First-principles data

crystal & space group & case & functional & remark & result \\
\hline
quartz (SiO$_{2}$) & P3$_{2}$21, No. 154 & H at an interstitial site, charge -1, C1 symmetry, local vibrational mode: the 3rd highest of 3, in a phonon gap & r²SCAN & its lab check passed, but had no case like this & wave number within the harmonic approximation 998 cm^-1 \\
the first transition state in the aqueous oxidation of the Ge-Si bond of GeH(SiH3)F-SiH3 (a cluster model of SiGe) by H2O2 & - & 3 further explicit waters, etchant at 1 mol/L, multistep oxidation; at this point: Si-O forms and 2 H transfers & ωB97M-V/SMD//B3LYP-D4 & - & Wiberg bond order between the central Ge and the leaving Si 0.65; intrinsic atomic orbital (IAO) charge on the Ge center 0.34 e; IAO charge on the leaving Si 0.72 e \\
CH$_{3}$Br/C49-TiSi$_{2}$(021) (Si-terminated, a < c < b) & - & - & detailed balance with unit sticking on rev-vdW-DF2 & this method missed its lab check on binding energies & log₁₀ of the desorption rate coefficient in s⁻¹ at 200 °C 11.6; log₁₀ of the desorption rate coefficient in s⁻¹ at 300 °C 12.1; log₁₀ of the desorption rate coefficient in s⁻¹ at 400 °C 12.5 \\
gaseous CoS2 & - & name: cobalt disulfide & PBE0-D3(BJ)//ωB97X-D3(BJ) & the quartet is spin-contaminated, so the true gap may differ much; a ground state's spin is unsure & electronic energy of the quartet relative to the sextet 0.03 eV \\
Br-exchanged Si(110):H (one H per top Si atom) with 4.8 H per nm² converted to Br & - & surface area of 1.25 nm² per cell & r2SCAN+rVV10 & from a provisional projection & Br-Si ICOHP (avg.), added Br attached to 1 Si -6.10 eV; ICOBI bond index of the Br–Si bonds, averaged over added Br with Si coordination number 1 0.90 \\
a-C:H (36 at.% H, C$_{96}$H$_{54}$) & - & one H2 molecule, energetically preferred site in one glass model, centered 2.8 Å from the nearest atom of the unperturbed network, closest approach H–H at 2.56 Å & rev-vdW-DF2 on r2SCAN+rVV10 geometries & not checked against measurements; the glass is a bond-switching model & solution energy E$_{sol}$ (gas-phase reference, negative = bound) -0.16 eV \\
bare (0001)-oriented cobalt surface & - & ordered monolayer of the phosphonic acid C11H25O4P (R-PO(OH)2 → RPO3H* + ½ H2, R = 11-hydroxyundecyl), packing density 3.81 molecules/nm², 1 per supercell & r2SCAN+rVV10 on rev-vdW-DF2 geometries & not checked against measurements & SAM formation energy per molecule vs the unfunctionalized surface and gas-phase precursor (negative if exothermic) -2.82 eV; bare-surface work function Φ$_{0}$ 5.12 eV \\
NH$_{2}$⁻ + W(NH$_{2}$) fragmentation channel in DEA to gaseous W(NH$_{2}$)$_{2}$ & - & - & CCSD(T)//ωB97X-D3(BJ) & not checked against measurements; a ground state's spin is unsure & E$_{th}$ (thermochemical, 0 K) 3.16 eV \\
bare Mo(110) & - & surface Mo atom (bonded to 10 Mo, and to Cl and Hf of the adsorbate; level with the adsorbate-free surface's top heavy atom; one of 2 alike) beside intact adsorbed HfCp2Cl2, coverage 0.89 per nm² & RPBE ΔSCF on r2SCAN+rVV10 geometries & its lab check passed, but had no case like this; at best metastable, as a reacted form is lower & Mo 3d5/2 core-electron binding energy (CEBE) from E$_{F}$ on a scale anchored to one measured line 227.76 eV; Mo 3d5/2 CLS relative to the substrate component -0.13 eV \\
anatase TiO$_{2}$ co-doped with 1 La on Ti and 1 F on O sites per 16 formula units & - & lowest-energy configuration found, zero stress, space group Pm, axes of the ideal anatase cell with a ≤ b & r2SCAN+rVV10 & not checked against measurements; includes local shifts around the defects & average a-axis polar displacement of titanium atoms 0.012 Å; average polar displacement of Ti along b 0.000 Å; average polar displacement of Ti along c 0.000 Å \\
wurtzite AlN with Mg on 8.33% of the cation sites and Ta on 4.17% of the cation sites & - & stress-free, one quasi-random Al42Mg4Ta2N48 cell & r2SCAN+rVV10 & - & volumetric mass density 3.668 g/cm³; effective polar phonon frequency perpendicular to c 656 cm^-1; effective polar optical phonon frequency parallel to the c axis 591 cm^-1 \\
formation of SiF(OH)(GeH$_{3}$)(SiH$_{3}$) and SiH$_{4}$ from HF and Si(OH)(GeH$_{3}$)(SiH$_{3}$)$_{2}$ in aqueous solution & - & in pure water, 1 M undissociated molecules, continuum solvation only & PBE0-D3(BJ)/SMD//B3LYP-D4 & checked against only a few measurements; the continuum hydrates HF too weakly & reaction free energy at 25 °C -110.3 kJ mol⁻¹ \\
the gas-phase dissociative electron attachment e⁻ + AlH2I → AlHI + H⁻ & - & - & ωB97M-V//ωB97X-D3(BJ) & not checked against measurements & E$_{th}$ (thermochemical, 0 K) 2.78 eV \\
reaction of Si(NH$_{2}$)$_{3}$(NHCH$_{3}$) with H$_{3}$PO$_{4}$ in aqueous solution to form CH$_{3}$(NH$_{2}$) and Si(NH$_{2}$)$_{3}$(OP(O)(OH)$_{2}$) & - & in pure water, 1 M undissociated molecules, continuum solvation only & r2SCAN-D4/SMD//B3LYP-D4 & checked against only a few measurements & reaction free energy at 25 °C -97.1 kJ mol⁻¹ \\
the reaction HCOOH* → HCOO* + H* on Rh(111) precovered with 9.9 CO per nm² & - & 1.01 nm² cell & rev-vdW-DF2 & this method missed its lab check on clean surfaces' barriers; the barrier may be too high, as the path starts above the reactants' lowest state; the clean surface's value is doubtful & ΔE$_{a}$,app (covered − clean), with gas-phase reference states 0.43 eV \\
elementary step CH$_{3}$C(C)C(CC)CHCHCC* + * → CH$_{3}$C(C)C(C)CHCHCC* + C* on Ru(0001) & - & - & rev-vdW-DF2 & - & carbon–carbon distance in the transition structure (bond being broken) 1.97 Å; modulus of the imaginary harmonic frequency of the transition structure on a rigid slab 378 cm^-1; net QTAIM charge on the adsorbate in the transition state -1.70 e; zero-point energy contribution to the forward activation barrier 0.00 eV \\